crystal & symmetry & case & functional & remark & result \\
\hline
amorphous InGaZnO4 (cooled at 3 K/ps) & - & In atom (bonded to 6 O; 2.45 Å from the defect) at interstitial H (charge -1; as a hydroxyl; nearest metals In at 2.5 Å, In at 2.5 Å, In at 2.7 Å, Zn at 2.8 Å and Zn at 2.8 Å) & DFT-r2SCAN & not checked against measurements; a learned potential made the glass; it may ionize in a larger cell; metals trap two of the electrons, and in HSE06 such forms are almost never as stable as charge +1; includes a lasting rearrangement of the glass; without the cell's charged background, about 0.2 eV higher per unit of positive charge; with the core hole its sign may differ & initial-state In 1s core-level shift (CLS) from the mean In binding energy in the defect-free film -0.11 eV; initial-state In 1s core-level shift (CLS) from the same atom's binding energy in the pristine structure -0.27 eV \\
O vacancy near the interfaces of HfO2 over SiO2 on Si(001) & - & 0.3 Å into the Si from interface 1, the upper (001) face of Si against SiO2, total charge +1, reaction: Si-H-Si → Si-Si + H on a nearby anion & HSE06 + transition-state theory with a kT/h prefactor & one path at one site in one model; not checked against measurements & log10 kf (kf in s⁻¹, ZPE-corrected) at 125 °C -14.1; log10 kf (kf in s⁻¹, ZPE-corrected) at 400 °C -2.8 \\
amorphous Si3N4 with 4.3 NH2 and 4.3 NH per nm² & - & reaction [C5H7O2]* + HfCp2Cl2 → Cl* + [C5H7O2]Hf(C5H5)2Cl (HfCp2Cl2 = dichlorobis(cyclopentadienyl)hafnium) at a full inhibitor layer of acetylacetone (enol) (bound by Hacac + NH2* → C5H7O2* + NH3; 3.4 per nm²), less one molecule per cell,, 1.16 nm² cell & r²SCAN+rVV10 & not checked against measurements; its edge-sharing tetrahedra may be unusually reactive; one patch of a glass that a learned potential made; the slab has a lower form & reaction energy from the separated reactants to the separated products 0.86 eV \\
α-quartz SiO2 & P3221 & B on Si's site next to B on Si's site, in its lowest form at each charge & DD-r²SCAN & not checked against measurements & Ω_rel for q = -1 with EF at the valence-band maximum -26.2 Å³; relaxation volume ΔV_rel of the -1 charge state, Fermi energy at the conduction band edge -46.9 Å³ \\
a shorted capacitor of wurtzite Al0.67Sc0.33N (0001) between Hf(0001) electrodes & - & 8 cation planes thick, ordered alloy with zigzag chains of the rarer cation, hcp Hf strained to fit the film, single domain, at the interface that the polarization points toward & r²SCAN+rVV10 & not checked against measurements; an interface reacted; the film reconstructed here & vertical distance between the outermost film cations and the electrode's surface plane 2.33 angstrom; interface-plane rumpling on the electrode side 0.10 angstrom; areal charge density σ of the nearer electrode half from Bader analysis 9.79 e/nm²; Bader atomic charge averaged over the film's outermost N atoms -2.14 e; maximum protrusion of film nitrogen beyond the film's outermost cations 3.59 angstrom \\
3C-SiC (F-43m) with Sb on 3.12% of the C sites (1.5×10²¹ cm⁻³) & - & periodic array of neutral dopants, at the undoped r2SCAN lattice, no spin-orbit coupling & TASK on r²SCAN geometries & not checked against measurements & rms electron–defect scattering matrix element of the dopant multiplied by supercell volume Ω, for q = 1.44 Å⁻¹ at 0.00 eV from the conduction band edge 150 eV Å³ \\
(0001) Al0.25Ga0.75N capped with Al2O3 & - & O atom (bonded to 2 Al at 1.69 to 1.73 Å with an angle of 120°; 3.4 Å from the defect's centre; 4.9 Å into the amorphous Al2O3 from the interface at the Ga face (0001) of Al0.25Ga0.75N) at an O vacancy (charge 0; 3.9 Å into the amorphous Al2O3 from the interface at the N face (000-1) of Al0.25Ga0.75N) in a stack & HSE06 ΔSCF & atoms' shifts narrowly missed their lab check; one small model of the interface; the glass has partly ordered & O 1s binding energy shift relative to the average inside the defect-free amorphous Al2O3 -1.40 eV \\
1T-hafnium disulfide & P-3m1, No. 164 & W_i center, μi = μi(pure element) for every species & DFT-HSE06 & a lower state may be missing; not converged with the cell's size; a hybrid suits this metal reservoir poorly; not checked against measurements & formation energy at the VBM for charge state +4 -2.07 eV \\
elementary step *Co(tmeda)Cl2 + *AlH(CH3)2 → *Co(tmeda)Cl + *AlH(CH3)2Cl on CoAl(110) (Al/Co-terminated) & - & tmeda: tetramethylethylenediamine & harmonic transition-state theory on optB88-vdW//rev-vdW-DF2 & the same calculation in rev-vdW-DF2 missed its lab check on barriers; only an estimate, as no saddle converged; further bonds break past the saddle & lg(kf/s⁻¹) at 200 °C, site-normalised, unit coverages 8.2; lg(kf/s⁻¹) at 300 °C, site-normalised, unit coverages 8.7; lg(kf/s⁻¹) at 400 °C, site-normalised, unit coverages 9.0; log10 of the site-normalized backward rate constant in s⁻¹ at unit coverages, 300 °C 5.2 \\
freestanding anatase-phase (I41/amd) TiO2 nanosheet with (112) faces and 6 cation layers & - & after in-plane lattice relaxation, areas referred to the as-cut slab, bare surfaces & r²SCAN+rVV10 & not checked against measurements & mean nearest-neighbor cation–anion distance in cation layer 1 from the surface (two-face average) 1.856 angstrom; mean nearest-neighbor cation–anion distance in cation layer 2 from the surface (two-face average) 1.941 angstrom; mean nearest-neighbor cation–anion distance in cation layer 3 from the surface (two-face average) 1.946 angstrom \\
hydroxylated monoclinic HfO2(-111), with 2.3 terminal OH and 2.3 bridging OH per nm² & - & O atom (in ClMoO2; bonded to Mo, and to Hf of the surface; one of 2 alike) of the adsorbed product of the step O-H* + MoO2Cl2 → O-MoO2Cl* + HCl, coverage 0.76 per nm² & HSE06 ΔSCF on r²SCAN+rVV10 geometries & its lab check passed, but had no case like this; the product may have lower forms & EB(O 1s) (adsorbate-free surface E_vac = 0, calibrated to one experimental line) 536.03 eV; O 1s binding energy shift relative to the substrate peak 0.83 eV \\
tungsten adatom on a single layer of WSi2N4 in vacuum, with no substrate & - & - & rev-vdW-DF2 & not checked against measurements & binding energy of the free neutral atom to the sheet (positive if bound) 0.37 eV \\
bare Al(100) & - & recoil ejection of Al from the surface, kick 25° from the outward normal at a random open azimuth to the Al atom, which has 8 Al-Al bonds to the surface and is outermost, 1.27 nm² cell at 0 K & DFT-r2SCAN & - & mean length of its Al-Al bonds to the surface (before the kick) 2.83 Å; Bader partial charge on the recoil aluminum atom before it is kicked 0.03 e; pre-recoil average Bader net charge of the aluminum atoms bonded to it 0.00 e \\
O vacancy occupied by a single H atom in amorphous In-Ga-Zn-O (In:Ga:Zn = 2:3:1) & - & site-averaged value & HSE06 (relaxed in HSE06) + transition-state theory with r²SCAN prefactors & a learned potential made the glass; not checked against measurements; in r2SCAN it would probably ionise first at some sites & lg(k/s⁻¹) for the lowest-barrier H jump from metal to metal at 100 °C in charge state +1 -4.3; lg(k/s⁻¹) for the lowest-barrier H jump from metal to metal at 250 °C in charge state +1 0.6; lg(k/s⁻¹) for the lowest-barrier H jump from metal to metal at 400 °C in charge state +1 3.4 \\
c-silicon & - & B_i center, charge -1, C1 but nearly Cs symmetry, atom: the defect's B, with 4 Si as neighbours & DFT-r2SCAN & - & single-atom spring constant k_max along the stiffest direction with all other atoms clamped 23.0 eV/Å²; self-force constant along the middle principal axis with the rest of the lattice frozen 10.4 eV/Å²; on-site IFC (softest axis, other atoms fixed) 7.30 eV/Å² \\
free sheet of graphene & - & one impact of a neutral 35 eV Ar atom, incident along the normal, on a line that passes 1.10 Å from C at the top and 1.11 Å from C at the top, slab at 0 K, depths below the host's highest atom, negative above it & r²SCAN molecular dynamics & one trajectory, not a mean & slab kinetic energy at 1 fs 0.00 eV; slab kinetic energy at 6 fs 0.00 eV; slab kinetic energy at 11.1 fs 0.08 eV; slab kinetic energy at 16.7 fs 1.76 eV; slab kinetic energy at 19.5 fs 4.24 eV; slab kinetic energy at 27.1 fs 12.82 eV \\